First-principles data

[r²SCAN] InCdRh in #74 (remark: doubtful: the reference from which the result counts may be unsound): energy of mixing ΔE_mix (reference states: RhIn2 and RhCd2, both in space group I4/mcm) = -59.59 meV per atom